formula & case & method & remark & solute segregation energy to the energetically preferred site from a substitutional site in bulk CuAl2 (negative if bound) [eV] \\
\hline
Mn substituting for Al at the (112)[1-10] symmetric tilt grain boundary in θ-CuAl2 & one solute atom per 0.83 nm² & RPBE & not checked against measurements & -0.48 \\